DFT results

At the PBEsol level, the band of the twist of SiH2 bonded to Cl and Si (one mode per cell) at the reacting site before the step SiH2Cl* → SiH* + HCl(g) (at two bonded surface atoms (Si-SiH2Cl and Si-H)) on Si(110) with adsorbed H covering the rest of the surface (cell area 1.3 nm²) (remark: not checked against measurements) shows an IR intensity per cell with the field normal to the surface of 0.0 km/mol.
According to PBEsol, the band of the bend of NH bonded to two Si (the highest in wavenumber of 4 such; one mode per cell) at the reacting site after the step N-H* + Si(nPr)Cl3 → N-Si(nPr)Cl2* + HCl on (0001) surface of β-Si$_3$N$_4$ bearing 6.0 NH$_2$ and 6.0 NH per square nanometer (cell area 1.5 nm²) (remark: not checked against measurements; the product may have lower forms) has an IR intensity per cell with the field normal to the surface of 89 km/mol.